Calculated properties

1. MnMo$_2$Zr (F$\bar{4}$3m), keeping the TiMo$_2$Mn lattice: DFT (r2SCAN) net magnetic moment μ 0.16 μ_B/atom
2. AsBiTl$_2$ (I$\bar{4}$2d), +2.4% biaxial (110) strain at constant perpendicular cell length: DFT (r2SCAN) calculated VBM–CBM gap 0.00 eV
3. MnP$_2$W (P6$_3$/mmc): DFT-LDA bulk modulus B$_0$ 230 GPa
4. O$_5$Si$_2$Zn (C2/c): hybrid DFT (HSE06) (remark: doubtful: it includes the strain energy of another functional's geometry) formation enthalpy -2.51 eV per atom